First-principles data

Ti2FeCoSb2(110) surface (I-42d), 6.2 Å slab / PET-OMat-S (machine-learned potential) / surface energy σ 1.67 J m⁻²
Hf2ZrNbN4(100) surface (I-4m2), 11.2 Å slab / PET-OMAD-S (machine-learned potential) / surface energy σ 1.30 J m⁻²
Ta4Mo3(100) surface (C2/m), 15.2 Å slab / DFT-LDA (remark: doubtful: it includes the strain energy of another functional's geometry) / surface energy σ 3.25 J m⁻²
U2Fe2Sn (P4/mbm), (100) surface, 7.2 Å film / PBEsol+SOC (remark: doubtful) / surface energy σ 1.91 J m⁻²
CaLa2Zn(001) surface (Immm), 18.4 Å slab / DFT-LDA (remark: doubtful: it includes the strain energy of another functional's geometry) / surface energy σ 1.16 J m⁻²
CaIrO3-type NaCoF3(110) surface, 11.4 Å slab / MACE-MPA-0 (machine-learned potential) / surface energy σ 0.61 J m⁻²
Rh5Cu(010) surface (C2/m), 7.5 Å slab / HSE (remark: doubtful: it includes the strain energy of another functional's geometry) / surface energy σ 2.37 J m⁻²
Au6Ag5Cu(001) surface (Immm), 12.1 Å slab / GGA-PBEsol / surface energy σ 1.16 J m⁻²
PtNiCu3(010) surface (Imm2), 3.5 Å slab / r²SCAN / surface energy σ 1.89 J m⁻²
Fe2Zr2CSi2 (C2/m), (100) surface, 4.0 Å film / r²SCAN (remark: doubtful: it includes the strain energy of another functional's geometry) / surface energy σ 2.97 J m⁻²
Ti2TaMn3(110) surface (P4/mmm), 8.4 Å slab / r²SCAN (remark: doubtful) / surface energy σ 2.05 J m⁻²
Co2NiGa3(110) surface (P4/mmm), 7.9 Å slab / PET-OMat-S (machine-learned potential) / surface energy σ 1.31 J m⁻²
CoPd(11-20) surface (P-6m2), 6.6 Å slab / r²SCAN+rVV10 (remark: doubtful: it includes the strain energy of another functional's geometry) / surface energy σ 2.15 J m⁻²
Zr5Ru(100) surface (C2/m), 10.2 Å slab / HSE (remark: doubtful: it includes the strain energy of another functional's geometry) / surface energy σ 1.63 J m⁻²
zincblende BePo(110) surface, 8.2 Å slab / r²SCAN / surface energy σ 0.35 J m⁻²
Cd3Hg2S3Se2(100) surface (C2), 14.1 Å slab / GGA-PBEsol / surface energy σ 0.54 J m⁻²
YZn2Ga2(100) surface (P4/nmm), 6.1 Å slab / HSE (remark: doubtful: it includes the strain energy of another functional's geometry) / surface energy σ 1.20 J m⁻²
Ru2PtNi(11-20) surface (R3m), 8.0 Å slab / GGA-PBEsol / surface energy σ 2.79 J m⁻²
TiTa2Ge6 (C222), (001) surface, 13.5 Å film / GGA-PBEsol / surface energy σ 2.15 J m⁻²
BaGa4 (I4/mmm), (100) surface, 11.3 Å film / GGA-PBEsol / surface energy σ 0.80 J m⁻²
Mg2GeSiN4(110) surface (Pmn21), 8.4 Å slab / GGA-PBEsol / surface energy σ 1.62 J m⁻²
wolframite-type InVO4(001) surface (P2/c), 4.9 Å slab / HSE / surface energy σ 0.52 J m⁻²
SnHgS2 (P-1), (001) surface, 9.2 Å film / HSEsol (remark: doubtful: it includes the strain energy of another functional's geometry) / surface energy σ 0.47 J m⁻²
Nb4B2SnAs(11-20) surface (P-6m2), 8.3 Å slab / SOGGA (remark: doubtful: it includes the strain energy of another functional's geometry) / surface energy σ 2.84 J m⁻²
BaPt4B4 (I4/m), (001) surface, 7.0 Å film / r²SCAN+SOC (remark: doubtful: it includes the strain energy of another functional's geometry) / surface energy σ 1.37 J m⁻²
Pb5STe4(11-20) surface (R-3m), 6.7 Å slab / r²SCAN / surface energy σ 0.48 J m⁻²
β-AgGaO2(100) surface, 8.2 Å slab / SevenNet-0 (machine-learned potential) / surface energy σ 0.70 J m⁻²
Ba2CaAg2S4(010) surface (C2/m), 8.1 Å slab / HSE12 (remark: doubtful: it includes the strain energy of another functional's geometry) / surface energy σ 0.78 J m⁻²
W2Co(101) surface (I4/mcm), 11.1 Å slab / SevenNet-l3i5 (machine-learned potential) / surface energy σ 3.92 J m⁻²
KTlSe3(110) surface (Cmc21), 18.0 Å slab / r²SCAN / surface energy σ 0.20 J m⁻²
Mg2Sc3Pd4(0001) surface (P-3m1), 8.7 Å slab / r²SCAN+SOC / surface energy σ 0.99 J m⁻²
TiPt3(100) surface (I4/mmm), 7.8 Å slab / r²SCAN / surface energy σ 2.45 J m⁻²